Calculated properties

DFT-r2SCAN run on tetragonal Ru4CuGa5 (P4/mmm) finished: elastic constant C33 = 306.1 GPa, elastic constant C44 = 95.02 GPa, Voigt-Reuss-Hill Poisson ratio ν_VRH = 0.310, longitudinal sound speed in the polycrystalline material = 5.584 km/s, transverse sound velocity vt of the polycrystalline aggregate = 2.932 km/s, Debye temperature from elastic wave velocities = 410.6 K
DFT-PBEsol run on orthorhombic TiNb3Ga4 (Pmm2) finished: calculated band-gap energy = 0.00 eV
PBEsol+D3(BJ) run on CdMgSTe (I-4m2), at 4 GPa finished: density of electronic states g(E) within roughly 0.2 eV on either side of the Fermi level = 0.110 states/eV per atom
M11 run on tetragonal Ag2CdSnTe4 (I-42m), -2% uniaxial strain along [001] finished: calculated smallest direct gap = 4.499 eV, median optical transition energy = 8.494 eV
MS-B86bl run on tetragonal Pb3HgS4 (P4/mmm) finished: density of electronic states g(E) within roughly 0.2 eV on either side of the Fermi level = 0.070 states/eV per atom
PET-MAD-S 1.6 (machine-learned potential) run on monoclinic Pb2SiGe2 (Cm), +2% uniaxial strain along [100], other dimensions held finished: strain energy per atom = 2.869 meV atom⁻¹, axial stress under uniaxial loading (tensile positive) = 1.572 GPa
MACE-MPA-0 (machine-learned potential) run on monoclinic ordered Hf0.5Ti0.5MoN (Pm), +6.75% shear strain between [001] and [010] finished: strain energy per atom = 16.08 meV atom⁻¹, shear stress τ = 6.081 GPa
PET-OMat-S (machine-learned potential) run on hexagonal TaWSi (P-62m) finished: volume = 15.5 A^3/atom
HSE12 run on monoclinic WCo4Rh4 (Cm), +2% biaxial strain in the (100) plane, other dimensions held (remark: doubtful: the run may have ended in a false, metastable or unconverged electronic or spin state) finished: density of electronic states g(E) within roughly 0.2 eV on either side of the Fermi level = 0.335 states/eV per atom, spin polarisation near the Fermi level = -30.45 %, highest spin moment of any atom = 2.416 μB
r2SCAN-L run on monoclinic NiFe2Se4 (C2/m), -2.25% biaxial strain in the (001) plane finished: density of electronic states g(E) within roughly 0.2 eV on either side of the Fermi level = 0.570 states/eV per atom, spin polarisation near the Fermi level = 8.77 %, highest spin moment of any atom = 2.429 μB
GAM run on orthorhombic Cs2GeClBr3 (Immm) (remark: doubtful) finished: power reflection coefficient at 589 nm = 19.21 %, extinction coefficient at 589 nm = 0.430
LAK run on tetragonal Ba3Lu2S6 (I4/mmm) finished: electron effective mass = 0.94 m_e
LAK run on cubic IrIn2 (Fm-3m) finished: calculated band-gap energy = 0.00 eV
mBEEF run on cubic Ba2IrPtO6 (Fm-3m) finished: density of electronic states g(E) within roughly 0.2 eV on either side of the Fermi level = 1.135 states/eV per atom
r2SCAN+D3(BJ) run on urea (CH4N2O) finished: harmonic mean of the directional hole effective masses = 4.790 m_e
DFT-r2SCAN run on InTe2 (P-3m1), +1% biaxial strain in the (10-10) plane finished: density of electronic states g(E) within roughly 0.2 eV on either side of the Fermi level = 0.588 states/eV per atom, average Fermi velocity = 7.090 10⁵ m/s, strain energy per atom = 1.317 meV atom⁻¹, mean in-plane normal stress in the tension-positive convention = 0.685 GPa
DFT-PBEsol run on rhombohedral KCuF6 (R-3) finished: Voigt–Reuss–Hill shear modulus = 5.06 GPa, VRH Young's modulus = 13.70 GPa, elastic constant C11 = 23.47 GPa, elastic constant C12 = 9.91 GPa, elastic constant C13 = 9.17 GPa, elastic constant C33 = 41.12 GPa
DFT-PBEsol run on tetragonal ZrV2N (P4/nmm) finished: lowest Γ-point phonon frequency excluding acoustic modes (imaginary reported as negative) = 98.72 cm⁻¹
MACE-MPA-0 (machine-learned potential) run on cubic LaLuMn2Al6 (Fm-3m) finished: bulk modulus = 88 GPa
DFT-r2SCAN run on monoclinic ordered GaP0.25As0.25Sb0.5 (Cm), +2.25% shear strain between [001] and [010] finished: nearest-neighbor distance averaged over all atoms = 2.459 angstrom, distance from phosphorus to the closest atom in its first coordination shell = 2.360 angstrom, first-shell P bond distance (max.) = 2.487 angstrom
MACE-MPA-0 (machine-learned potential) run on Pd2AgSb (P4/mmm) (remark: without LO-TO splitting) finished: highest phonon wavenumber at q = 0 (without LO–TO splitting) = 155 cm⁻¹
DFT-r2SCAN run on hexagonal Co7Ag (P-6m2) finished: volume = 11.5 A^3/atom
DFT-PBEsol run on orthorhombic ordered Ta1.5Nb0.5WAg (Pmm2) finished: density of electronic states g(E) within roughly 0.2 eV on either side of the Fermi level = 0.832 states/eV per atom
DFT-r2SCAN run on orthorhombic InWN3 (Pmc2_1), +2% biaxial strain in the (001) plane finished: calculated band-gap energy = 1.33 eV